First-principles data

crystal  system  functional  remark  forward intrinsic coercive field (maximum-slope estimate from the switching path) [MV/cm]  intrinsic coercive field from the maximum slope of the switching path, backward [MV/cm]
vacancy-compensated Mg-doped Pca2₁ HfO<sub>2</sub>, Mg on 3.12% of cation sites and vacancies on 1.56% of O sites  (111) film at -2% biaxial strain, one quasi-random Hf31MgO63 cell, uniform polarization reversal through the tetragonal structure  LDA  the same calculation in r2SCAN+rVV10 missed its lab check; real films switch at far lower fields  14.2  11.5